Simulation summary

a polar o-phase (Pca21) ZrO2 (001) film with 6 layers of metal ions and vacuum on both sides (Ps ∥ c, 1×2, 2 OH⁻ added on the face the polarization points toward and 2 H⁺ on the opposite face, 1 Al for Zr with 1 F for O per 53 Å² cell, dopants in the middle of the film) was studied in r²SCAN+rVV10 (remark: not checked against measurements), where its dopant-induced mean bond-vector change of cation layer 1 (layers counted from the polarization's positive face) equals 0.02 angstrom, its dopant-induced mean bond-vector change of cation layer 2 (layers counted from the polarization's positive face) equals 0.02 angstrom, its dopant-induced mean bond-vector change of cation layer 3 (layers counted from the polarization's positive face) equals 0.06 angstrom, its dopant-induced mean bond-vector change of cation layer 4 (layers counted from the polarization's positive face) equals 0.34 angstrom, its dopant-induced mean bond-vector change of cation layer 5 (layers counted from the polarization's positive face) equals 0.54 angstrom and its dopant-induced mean bond-vector change of cation layer 6 (layers counted from the polarization's positive face) equals 0.61 angstrom. an unsupported (110) slab of rutile GeO2 (space group P42/mnm) containing 6 cation layers ((2×1) slab cell, clean, 2 Y-for-Ge substitution and 1 V_O per 36 Å² surface unit cell, dopants in the surface cation plane) was studied in r²SCAN+rVV10 (remark: not checked against measurements), where its mean doping-induced bond-vector change in cation layer 1 from the dopant-side face equals 1.14 angstrom, its mean doping-induced bond-vector change in cation layer 2 from the dopant-side face equals 0.18 angstrom, its mean doping-induced bond-vector change in cation layer 3 from the dopant-side face equals 0.04 angstrom, its mean doping-induced bond-vector change in cation layer 4 from the dopant-side face equals 0.01 angstrom, its mean doping-induced bond-vector change in cation layer 5 from the dopant-side face equals 0.01 angstrom and its mean doping-induced bond-vector change in cation layer 6 from the dopant-side face equals 0.00 angstrom. Within r²SCAN+rVV10, a polar o-phase (Pca21) Hf0.5Zr0.5O2 (100) film with 6 layers of metal ions and vacuum on both sides (c-axis polar, Hf and Zr planes alternating, 1×2 supercell, no adsorbates, 2 Sc replacing Hf plus 1 O vacancy per 51 Å² cell, dopants in the mid-film layers) (remark: not checked against measurements; the doped film is only metastable) is found to have a mean bond-vector displacement upon doping in cation plane 1, counted from the undoped film's higher-vacuum-level face of 0.34 angstrom, a mean bond-vector displacement upon doping in cation plane 2, counted from the undoped film's higher-vacuum-level face of 0.42 angstrom, a mean bond-vector displacement upon doping in cation plane 3, counted from the undoped film's higher-vacuum-level face of 0.39 angstrom, a mean bond-vector displacement upon doping in cation plane 4, counted from the undoped film's higher-vacuum-level face of 0.11 angstrom, a mean bond-vector displacement upon doping in cation plane 5, counted from the undoped film's higher-vacuum-level face of 0.04 angstrom and a mean bond-vector displacement upon doping in cation plane 6, counted from the undoped film's higher-vacuum-level face of 0.03 angstrom. an unsupported (-111) nanosheet comprising 6 cationic layers of m-HfO2 (P21/c) (2 H2O adsorbed per face, 2 Gd for Hf and 1 O vacancy per 44 Å² cell, dopants in the middle layers) was studied in r²SCAN+rVV10 (remark: not checked against measurements), where its average change in bond vectors upon doping, cation layer 1 counted inward from the surface, mean over both sides equals 0.07 angstrom, its average change in bond vectors upon doping, cation layer 2 counted inward from the surface, mean over both sides equals 0.12 angstrom and its average change in bond vectors upon doping, cation layer 3 counted inward from the surface, mean over both sides equals 0.29 angstrom. an unsupported (-111) nanosheet comprising 6 cationic layers of m-Hf0.5Zr0.5O2 (P21/c) (Hf and Zr in alternate planes, 2×1 cell, bare, doped with 2 Y for Hf and 1 O vacancy per 88 Å² cell, dopants in the outermost cation layer) was studied in r²SCAN+rVV10 (remark: not checked against measurements), where its mean doping-induced bond-vector change in cation layer 1 from the dopant-side face equals 0.26 angstrom, its mean doping-induced bond-vector change in cation layer 2 from the dopant-side face equals 0.06 angstrom, its mean doping-induced bond-vector change in cation layer 3 from the dopant-side face equals 0.02 angstrom, its mean doping-induced bond-vector change in cation layer 4 from the dopant-side face equals 0.01 angstrom, its mean doping-induced bond-vector change in cation layer 5 from the dopant-side face equals 0.01 angstrom and its mean doping-induced bond-vector change in cation layer 6 from the dopant-side face equals 0.00 angstrom. Within r²SCAN+rVV10, a freestanding AlN thin film with (0001) orientation and 7 cation layers derived from the wurtzite structure (P63mc) (2 × 2, OH⁻ and H⁺ adsorbed on the positive and negative faces respectively, 3 of each per cell, 1 Y for Al per 33 Å² cell in the outermost cation layer on the positive side) (remark: not checked against measurements; includes a lasting rearrangement of the host) is found to have a dopant-induced mean bond-vector change of cation layer 1 (layers counted from the polarization's positive face) of 0.73 angstrom, a dopant-induced mean bond-vector change of cation layer 2 (layers counted from the polarization's positive face) of 0.12 angstrom, a dopant-induced mean bond-vector change of cation layer 3 (layers counted from the polarization's positive face) of 0.04 angstrom, a dopant-induced mean bond-vector change of cation layer 4 (layers counted from the polarization's positive face) of 0.01 angstrom, a dopant-induced mean bond-vector change of cation layer 5 (layers counted from the polarization's positive face) of 0.00 angstrom and a dopant-induced mean bond-vector change of cation layer 6 (layers counted from the polarization's positive face) of 0.00 angstrom.